Computed values

According to DFT (PBEsol), the point defect Mg_Bi in a sheet of BiSbSe3 (site fraction 1/4) has a substitution energy of -1.05 eV.
According to DFT (PBEsol), the point defect O_F (next to 3 Sn and 1 Sr) in SnSrF4 in R-3m (site fraction 1/16) (remark: doubtful) has a substitution energy of 2.61 eV.
According to DFT (PBE), the point defect Sb_As (next to 1 Al and 3 In) in Al4In3P5As2 in P1 (site fraction 1/4) has a substitution energy of 0.80 eV.
At the PBEsol+D3(BJ) level, the point defect Te_Se (site 2 of 3) in SnSSe in P3m1 (site fraction 1/12) (remark: doubtful: it includes the strain energy of another functional's geometry) shows a substitution energy of 0.66 eV.
At the DFT (PBEsol) level, the point defect Al_Zn (site 3 of 3) in ZnMgO2 in C2 (site fraction 1/9) shows a substitution energy of -2.54 eV.
According to DFT (PBE), the point defect Si_Ga (site 2 of 2) in AlGa2InO6 in R3 (site fraction 1/8) has a substitution energy of -0.69 eV.
At the PET-OMAD-S (machine-learned potential) level, the point defect Nb_Hf (site 2 of 2) in HfWO4 in Pmmm (site fraction 1/6) (remark: doubtful: the cells may differ in a second way, such as a distortion that only some of them made, so their differences needn't come from the stated change) shows a substitution energy of 2.20 eV.
At the PET-OMat-S (machine-learned potential) level, the point defect Si_C (site 1 of 2) in MoHfC in P31m (site fraction 1/9) shows a substitution energy of 1.62 eV.